an isolated pair of neutral V and Hf atoms, lowest electronic state found, positive if the Hf end is positive
functional: scalar-relativistic r2SCAN
dipole moment μ at an interatomic distance of 0.3 Å: 1.55 D
dipole moment μ at an interatomic distance of 0.35 Å: 2.72 D
dipole moment μ at an interatomic distance of 0.4 Å: 2.01 D
dipole moment μ at an interatomic distance of 0.45 Å: 0.45 D
dipole moment μ at an interatomic distance of 0.5 Å: -1.16 D
dipole moment μ at an interatomic distance of 0.6 Å: -2.42 D

neutral Ba atom interacting with a neutral Lu atom in vacuum, lowest electronic state found, positive when Lu carries the partial positive charge
functional: scalar-relativistic r2SCAN
dipole moment μ at an interatomic distance of 0.4 Å: 0.69 D
dipole moment μ at an interatomic distance of 0.45 Å: 4.62 D
dipole moment μ at an interatomic distance of 0.5 Å: 1.44 D
dipole moment μ at an interatomic distance of 0.6 Å: 0.17 D
dipole moment μ at an interatomic distance of 0.7 Å: -4.26 D
dipole moment μ at an interatomic distance of 0.8 Å: -5.92 D

gaseous SnOBr2, name: dibromooxotin
functional: ωB97M-V without VV10//ωB97X-D3(BJ)
μ_tot: 3.09 D

gaseous GeH(vinyl), name: hydrido(vinyl)germanium
functional: ωB97M-V without VV10//ωB97X-D3(BJ)
μ_tot: 1.10 D

gaseous IrH(CH3O)(acac), acac: acetylacetonate
functional: ωB97X-D3(BJ)
μ_tot: 5.16 D

gaseous SiHI2
functional: ωB97X-D3(BJ)
μ_tot: 0.62 D

gaseous Sc(dmamp)3, dmamp: 1-dimethylamino-2-methyl-2-propoxo
functional: PBE0-D3(BJ)
dipole moment of the molecule, μ: 2.34 D
highest occupied molecular orbital eigenvalue, ε_HOMO: -6.35 eV
calculated frontier orbital energy gap: 6.06 eV
zero-point vibrational energy: 1579.6 kJ mol⁻¹
standard molar entropy S°_m(298 K): 791 J/(mol K)
harmonic wavenumber of the strongest infrared band: 2998 cm-1

gaseous Ga(OAc)2, name: bis(acetato)gallium
functional: ωB97M-V without VV10//ωB97X-D3(BJ)
μ_tot: 1.53 D

gaseous Sb(SiH3), name: (silyl)antimony
functional: ωB97M-V without VV10//ωB97X-D3(BJ)
μ_tot: 0.10 D

gaseous Se(tBu)2
functional: PBE0-D3(BJ)
dipole moment of the molecule, μ: 1.49 D
highest occupied molecular orbital eigenvalue, ε_HOMO: -5.87 eV
calculated frontier orbital energy gap: 5.63 eV
zero-point vibrational energy: 640.4 kJ mol⁻¹
standard molar entropy S°_m(298 K): 448 J/(mol K)
harmonic wavenumber of the strongest infrared band: 3034 cm-1

gaseous ZnH(C2H5)
functional: ωB97X-D3(BJ)
μ_tot: 0.54 D

gaseous TaCl5(PMe3), name: pentachloro(trimethylphosphine)tantalum
functional: ωB97M-V without VV10//ωB97X-D3(BJ)
μ_tot: 5.93 D

gaseous WCl2Br2, name: dibromodichlorotungsten
functional: ωB97M-V without VV10//ωB97X-D3(BJ)
μ_tot: 0.05 D

neutral S atom interacting with a neutral Ir atom in vacuum, lowest electronic state found, positive when Ir carries the partial positive charge
functional: scalar-relativistic r2SCAN
dipole moment μ at an interatomic distance of 0.3 Å: -3.45 D
dipole moment μ at an interatomic distance of 0.35 Å: -3.96 D
dipole moment μ at an interatomic distance of 0.4 Å: -2.85 D
dipole moment μ at an interatomic distance of 0.45 Å: -2.40 D
dipole moment μ at an interatomic distance of 0.5 Å: -1.95 D
dipole moment μ at an interatomic distance of 0.6 Å: 0.80 D

an isolated pair of neutral Zr and Ba atoms, lowest electronic state found, positive if the Ba end is positive
functional: scalar-relativistic r2SCAN
dipole moment μ at an interatomic distance of 2.4 Å: 4.17 D
dipole moment μ at an interatomic distance of 2.6 Å: 4.08 D

gaseous InMe2(NCO)
functional: PBE0-D3(BJ)
dipole moment of the molecule, μ: 4.99 D
highest occupied molecular orbital eigenvalue, ε_HOMO: -7.52 eV
calculated frontier orbital energy gap: 6.16 eV
zero-point vibrational energy: 220.5 kJ mol⁻¹
standard molar entropy S°_m(298 K): 412 J/(mol K)
harmonic wavenumber of the strongest infrared band: 2321 cm-1

an isolated pair of neutral Cl and Hg atoms, lowest electronic state found, positive if the Hg end is positive
functional: scalar-relativistic r2SCAN
dipole moment μ at an interatomic distance of 2.2 Å: 2.01 D

neutral Pd atom interacting with a neutral Os atom in vacuum, lowest electronic state found, positive when Os carries the partial positive charge
functional: scalar-relativistic r2SCAN
dipole moment μ at an interatomic distance of 0.9 Å: 1.04 D
dipole moment μ at an interatomic distance of 1 Å: 0.88 D
dipole moment μ at an interatomic distance of 1.1 Å: 0.21 D
dipole moment μ at an interatomic distance of 1.2 Å: 0.27 D
dipole moment μ at an interatomic distance of 1.3 Å: 0.68 D
dipole moment μ at an interatomic distance of 1.4 Å: 0.61 D

neutral Ne atom interacting with a neutral K atom in vacuum, lowest electronic state found, positive when K carries the partial positive charge
functional: scalar-relativistic r2SCAN
dipole moment μ at an interatomic distance of 1.5 Å: -0.50 D
dipole moment μ at an interatomic distance of 1.6 Å: -0.73 D
dipole moment μ at an interatomic distance of 1.8 Å: -1.11 D
dipole moment μ at an interatomic distance of 2 Å: -1.37 D
dipole moment μ at an interatomic distance of 2.2 Å: -1.49 D
dipole moment μ at an interatomic distance of 2.4 Å: -1.50 D

an isolated pair of neutral Ge and Sb atoms, lowest electronic state found, positive if the Sb end is positive
functional: scalar-relativistic r2SCAN
dipole moment μ at an interatomic distance of 0.3 Å: -0.94 D
dipole moment μ at an interatomic distance of 0.35 Å: -1.00 D
dipole moment μ at an interatomic distance of 0.4 Å: -1.02 D
dipole moment μ at an interatomic distance of 0.45 Å: -1.54 D
dipole moment μ at an interatomic distance of 0.5 Å: -1.25 D
dipole moment μ at an interatomic distance of 0.6 Å: -2.31 D

gaseous SiH3(OSiH3)
functional: PBE0-D3(BJ)
dipole moment of the molecule, μ: 0.30 D
highest occupied molecular orbital eigenvalue, ε_HOMO: -8.74 eV
calculated frontier orbital energy gap: 8.24 eV
zero-point vibrational energy: 143.1 kJ mol⁻¹
standard molar entropy S°_m(298 K): 315 J/(mol K)
harmonic wavenumber of the strongest infrared band: 950 cm-1

neutral Cl atom interacting with a neutral I atom in vacuum, lowest electronic state found, positive when I carries the partial positive charge
functional: scalar-relativistic r2SCAN
dipole moment μ at an interatomic distance of 1.2 Å: -2.17 D
dipole moment μ at an interatomic distance of 1.3 Å: -2.03 D
dipole moment μ at an interatomic distance of 1.4 Å: -1.76 D
dipole moment μ at an interatomic distance of 1.5 Å: -1.43 D
dipole moment μ at an interatomic distance of 1.6 Å: -1.08 D
dipole moment μ at an interatomic distance of 1.8 Å: -0.40 D

gaseous Hf(OSi(NH2)3)CpCl2
functional: ωB97X-D3(BJ)
μ_tot: 4.23 D

neutral Sb atom interacting with a neutral Tl atom in vacuum, lowest electronic state found, positive when Tl carries the partial positive charge
functional: scalar-relativistic r2SCAN
dipole moment μ at an interatomic distance of 2.6 Å: 2.19 D

gaseous PH2(NCO)
functional: PBE0-D3(BJ)
dipole moment of the molecule, μ: 2.18 D
highest occupied molecular orbital eigenvalue, ε_HOMO: -7.56 eV
calculated frontier orbital energy gap: 6.88 eV
zero-point vibrational energy: 82.0 kJ mol⁻¹
standard molar entropy S°_m(298 K): 296 J/(mol K)
harmonic wavenumber of the strongest infrared band: 2398 cm-1

gaseous Mn(CO)5
functional: PBE0-D3(BJ)
dipole moment of the molecule, μ: 0.68 D
highest occupied molecular orbital eigenvalue, ε_HOMO: -6.46 eV
calculated frontier orbital energy gap: 2.96 eV
zero-point vibrational energy: 112.8 kJ mol⁻¹
standard molar entropy S°_m(298 K): 437 J/(mol K)
harmonic wavenumber of the strongest infrared band: 2100 cm-1

gaseous Ru(C6H4N)(C5H5) (C6H4N has SMILES [N-]=C=C1C=CC=C1), from the crystal with space group P212121, 4 formula units per primitive cell, hypothetical packing copied from the Fe analogue
functional: rev-vdW-DF2
total dipole moment μ_tot: 5.07 D
lowest vibrational frequency in the harmonic approximation: 28 cm-1
average ruthenium–carbon bond length: 2.183 Å

gaseous HfF4(CO)
functional: PBE0-D3(BJ)
dipole moment of the molecule, μ: 2.46 D
highest occupied molecular orbital eigenvalue, ε_HOMO: -11.51 eV
calculated frontier orbital energy gap: 9.43 eV
zero-point vibrational energy: 39.1 kJ mol⁻¹
standard molar entropy S°_m(298 K): 403 J/(mol K)
harmonic wavenumber of the strongest infrared band: 642 cm-1

gaseous CH2ClBr, name: bromochloromethane
functional: ωB97M-V without VV10//ωB97X-D3(BJ)
μ_tot: 1.52 D
mean static electronic polarizability volume α′: 7.54 Å³

gaseous Cu(hfac)(vtms), hfac: hexafluoroacetylacetonato, vtms: vinyltrimethylsilane
functional: PBE0-D3(BJ)
dipole moment of the molecule, μ: 3.47 D
highest occupied molecular orbital eigenvalue, ε_HOMO: -7.38 eV
calculated frontier orbital energy gap: 4.94 eV
zero-point vibrational energy: 584.6 kJ mol⁻¹
standard molar entropy S°_m(298 K): 683 J/(mol K)
harmonic wavenumber of the strongest infrared band: 1236 cm-1

gaseous TiBr4
functional: ωB97X-D3(BJ)
μ_tot: 0.00 D

gaseous Ga(allyl)3
functional: PBE0-D3(BJ)
dipole moment of the molecule, μ: 0.70 D
highest occupied molecular orbital eigenvalue, ε_HOMO: -6.33 eV
calculated frontier orbital energy gap: 5.67 eV
zero-point vibrational energy: 550.5 kJ mol⁻¹
standard molar entropy S°_m(298 K): 497 J/(mol K)
harmonic wavenumber of the strongest infrared band: 915 cm-1